First-principles data

Task: estimate the optB86b-vdW result for a stack of MoS2, WS2 and WS2 (bottom to top) in AbA CaC AcA stacking (sites lettered from the bottom, anions in capitals, strained to a common lattice) (remark: not checked against measurements).
Answer: spacing between the facing atomic planes of layers 1 and 2 (from the bottom) 3.051 Å and spacing between the facing atomic planes of layers 2 and 3 (from the bottom) 3.077 Å

Task: estimate the DFT-LDA result for a WS2 multilayer with 3 layers ordered AbA, BaB, AbA from bottom to top (anion positions in capital letters, lowest atomic plane first) (remark: not checked against measurements).
Answer: spacing between the facing atomic planes of layers 1 and 2 (from the bottom) 2.950 Å and spacing between the facing atomic planes of layers 2 and 3 (from the bottom) 2.950 Å

Task: estimate the rev-vdW-DF2 result for a 5-layer stack of BN in Ab Bc Cb Bc Ab stacking (anion positions in capital letters, lowest atomic plane first) (remark: not checked against measurements).
Answer: spacing between the facing atomic planes of layers 1 and 2 (from the bottom) 3.273 Å, spacing between the facing atomic planes of layers 2 and 3 (from the bottom) 3.275 Å, spacing between the facing atomic planes of layers 3 and 4 (from the bottom) 3.275 Å and spacing between the facing atomic planes of layers 4 and 5 (from the bottom) 3.273 Å

Q: What does r²SCAN+rVV10 give for 4 ML MoSe2 with layer sequence (AbA)(BcB)(CaC)(BcB) (anion positions in capital letters, lowest atomic plane first)?
A: The spacing between the facing atomic planes of layers 1 and 2 (from the bottom) is 3.251 Å, the spacing between the facing atomic planes of layers 2 and 3 (from the bottom) is 3.245 Å and the spacing between the facing atomic planes of layers 3 and 4 (from the bottom) is 3.252 Å.

Task: estimate the rev-vdW-DF2 result for few-layer WSe2 (5 layers, AbA CaC AcA CbC BcB stacking order) (anion positions in capital letters, lowest atomic plane first) (remark: not checked against measurements).
Answer: spacing between the facing atomic planes of layers 1 and 2 (from the bottom) 3.187 Å, spacing between the facing atomic planes of layers 2 and 3 (from the bottom) 3.179 Å, spacing between the facing atomic planes of layers 3 and 4 (from the bottom) 3.187 Å and spacing between the facing atomic planes of layers 4 and 5 (from the bottom) 3.177 Å

Q: What does optB86b-vdW give for a 5-monolayer-thick MoS2 film stacked AbA/BcB/AbA/CaC/AcA from bottom to top (anion positions in capital letters, lowest atomic plane first) (remark: not checked against measurements)?
A: The spacing between the facing atomic planes of layers 1 and 2 (from the bottom) is 3.036 Å, the spacing between the facing atomic planes of layers 2 and 3 (from the bottom) is 3.035 Å, the spacing between the facing atomic planes of layers 3 and 4 (from the bottom) is 3.036 Å and the spacing between the facing atomic planes of layers 4 and 5 (from the bottom) is 3.060 Å.

Q: What does r²SCAN+rVV10 give for a stack of α-In2Se3 (fourfold side up), α-In2Se3 (fourfold side down) and α-In2Se3 (fourfold side down) (bottom to top) in AcBbA BaAcB AbBcA stacking (anion positions in capital letters, lowest atomic plane first) (remark: not checked against measurements; rough, as the gap is nearly or fully closed)?
A: The spacing between the facing atomic planes of layers 1 and 2 (from the bottom) is 3.166 Å and the spacing between the facing atomic planes of layers 2 and 3 (from the bottom) is 3.104 Å.

Q: What does rev-vdW-DF2 give for a 4-layer stack of H-MoTe2 in AbA BcB CaC AcA stacking (anion positions in capital letters, lowest atomic plane first) (remark: not checked against measurements)?
A: The spacing between the facing atomic planes of layers 1 and 2 (from the bottom) is 3.439 Å, the spacing between the facing atomic planes of layers 2 and 3 (from the bottom) is 3.442 Å and the spacing between the facing atomic planes of layers 3 and 4 (from the bottom) is 3.400 Å.

Task: estimate the optB86b-vdW result for a stack of MoSe2, WSe2 and WSe2 (bottom to top) in AbA BcB CbC stacking (stacking written from the bottom layer up, anion sites capitalized, lattice mismatch fully accommodated by strain) (remark: not checked against measurements).
Answer: spacing between the facing atomic planes of layers 1 and 2 (from the bottom) 3.185 Å and spacing between the facing atomic planes of layers 2 and 3 (from the bottom) 3.187 Å

Q: What does optB86b-vdW give for a 4-layer stack of InSe in AbbA BccB AbbA BaaB stacking (sites lettered from the bottom, anions in capitals) (remark: not checked against measurements)?
A: The spacing between the facing atomic planes of layers 1 and 2 (from the bottom) is 3.008 Å, the spacing between the facing atomic planes of layers 2 and 3 (from the bottom) is 3.004 Å and the spacing between the facing atomic planes of layers 3 and 4 (from the bottom) is 3.074 Å.